* monoclinic HfO2 (space group P2_1/c), Cu interstitial defect next to Lu on the Hf site, charge -1, spin 1/2, about C1 symmetry, nucleus: O with 4 Hf at 2.11 to 2.30 Å, 2.87 Å from the atom with the most spin: DD-PBE0 on HSE06 geometries (remark: this charge is never the stable one) ¹⁷O isotropic hyperfine coupling constant -15.4 MHz, axial component of the ¹⁷O hyperfine tensor, (A∥ − A_iso)/2 -7.67 MHz, nuclear quadrupole coupling constant of ¹⁷O -0.48 MHz, site spin magnetisation (Voronoi-cell integration) 0.068 electrons
* H-terminated diamond(111) with one H per top C atom, etch step (*C)3CH + Br(g) → (*C)3C• + HBr(g) (Br• taking H), cell area 0.88 nm²: rev-vdW-DF2//r²SCAN+rVV10 (remark: not checked against measurements; the gas has taken charge in one state, which semilocal DFT tends to put too low; without the halogen atom's spin-orbit coupling) E_ads before reaction (negative = bound) -1.07 eV
* interstitial H in amorphous In-Ga-Mg oxide (In:Ga:Mg = 1:1:1), 154-atom sample no. 4: HISS + transition-state theory with r²SCAN prefactors (remark: a learned potential made the glass; the activation energy is too high, to judge by measurements on In-Ga-Zn oxides) log10 of the effective defect diffusivity in cm²/s at 100 °C, Fermi level at the conduction band minimum, including trapping at charge -1 -20.6, log10 of the effective defect diffusivity in cm²/s at 200 °C, Fermi level at the conduction band minimum, including trapping at charge -1 -16.5, log10 of the effective defect diffusivity in cm²/s at 300 °C, Fermi level at the conduction band minimum, including trapping at charge -1 -13.8, log10 of the effective defect diffusivity in cm²/s at 400 °C, Fermi level at the conduction band minimum, including trapping at charge -1 -11.8
* Ga2O3 with an amorphous structure, O atom (bonded to 3 Ga at 1.84 to 1.96 Å) (the lower in coupling of 2 such), no defects, quench #6: LAK on r²SCAN geometries (remark: such values missed their lab check; a learned potential made the glass) ¹⁷O QCC (C_Q) 5.53 MHz
* gaseous TiF2(NH3), name: amminedifluorotitanium: binary-encounter-Bethe (BEB) theory on G0W0 levels//ωB97X-D3(BJ) (remark: not checked against measurements) maximum of the total ionization cross section σ_ion(E) for electron collisions 9.95 Å², energy of the electron-impact ionisation cross-section maximum 94 eV
* α-Al2O3 (space group R-3c), Zr on the Al site next to Ge on the Al site, charge -1, spin 1/2, about C3 symmetry, nucleus: O with 4 Al at 1.86 to 1.98 Å, 3.03 Å from the atom with the most spin, mean of 3 alike: HSE06 oxygen-17 hyperfine interaction tensor eigenvalue closest to zero -16.1 MHz, ¹⁷O A-tensor eigenvalue of intermediate magnitude -16.1 MHz, principal component of A(¹⁷O) with the largest absolute value -22.9 MHz, core-polarisation term of the isotropic ¹⁷O HFCC 1.30 MHz
* elementary step cyclo[CH(SiCl2)CHCHCHCH]_ads → Cp_ads + SiCl2_ads at the silicon/titanium-terminated Ti5Si3(0001) surface: harmonic transition-state theory on RPBE//rev-vdW-DF2 (remark: the program warned about an electronic state; the saddle has no imaginary mode on a rigid slab; the barrier may be too low, as DFT didn't follow the whole path) 200 °C forward rate constant, log10(k/s⁻¹) 12.1, 300 °C forward rate constant, log10(k/s⁻¹) 12.3, 400 °C forward rate constant, log10(k/s⁻¹) 12.4, log₁₀(k_−1/s⁻¹), reverse step, per site with θ = 1 for each reacting adsorbate, T = 300 °C 1.2
* InF3(01-12), ligand transfer F* + AlCl3 → Cl* + AlFCl2, which hands Cl to a top In atom (originally bonded to 6 F), 1.17 nm² cell: ωB97M-V//r²SCAN+rVV10 (remark: r2SCAN+rVV10 missed its lab check on barriers; a higher saddle may lie on the way; a lower path may exist) activation energy from the adsorbed state 0.57 eV, transition-state energy relative to the separated reactants -1.85 eV, reverse reaction barrier with the products still adsorbed 0.13 eV
* amorphous InGaZnO4 of low density (4.75 g/cm³), O atom (neighbours Ga at 1.84 Å (which has 4 O), In at 2.11 Å (6 O), In at 2.20 Å (5 O)), defect-free, quenched sample 7, 1 eV broadening, energy scale calibrated to ZnO's measured peak: LAK with a full core hole on r²SCAN geometries (remark: such values missed their lab check; a learned potential made the glass) O K-edge absorption onset at a cross section of 0.25 Mb 531.82 eV, spectral centroid Ec of the oxygen K-edge absorption in the range 528 to 548 eV 538.30 eV, energy of the 1st of 3 peaks in the oxygen K-edge X-ray absorption spectrum 533.4 eV, position of the 2nd of 3 oxygen K-edge absorption peaks 537.5 eV, O K-edge XANES peak position (peak 3 of 3) 544.0 eV
* (2×1)-reconstructed Si0.5Ge0.5(100) surface with each dimer atom capped by a single H, band of the Ge-H stretch of GeH bonded to Ge and two Si (one mode per cell) at the reacting site before the step Si-H* + Hf(NEtMe)4 → Si-Hf(NEtMe)3* + HNEtMe, simulation cell of 1.2 nm²: r²SCAN+rVV10 (remark: one random arrangement of the alloy) harmonic wavenumber 2064 cm⁻¹, anharmonic wavenumber estimated from a Morse potential 1983 cm⁻¹, harmonic frequency with H replaced by D 1469 cm⁻¹
* Hf0.5Zr0.5O2 + 6.25 at.% Mg + 12.5 at.% Ta (cation basis), orthorhombic Pbca, antipolar, fully relaxed, single Hf13Zr13Ta4Mg2O64 SQS: r²SCAN+rVV10 mean Ta charge state from Bader partitioning, positive for electron loss 3.03 e, mean Hf charge state from Bader partitioning, positive for electron loss 2.73 e, mean Zr charge state from Bader partitioning, positive for electron loss 2.69 e, mean Mg charge state from Bader partitioning, positive for electron loss 1.78 e, mean O charge state from Bader partitioning, positive for electron loss -1.34 e
* ZrCl4 adsorbed on bare RuO2(110), coverage 0.85 per nm², intact: r²SCAN+rVV10 (remark: partly dissociated, with a bond stretched by over 18%; the slab's magnetism is unchecked; the slab's magnetism is probably much exaggerated) E_def,surf 0.92 eV, adsorbate deformation energy 3.70 eV, adsorbate-slab interaction energy, excluding deformation energies -8.02 eV, E_ads,nl (nonlocal dispersion part of the adsorption energy) -0.71 eV, change in vibrational zero-point energy (ZPE) due to adsorption 0.03 eV, ω_max of the adsorbate (harmonic) 386 cm⁻¹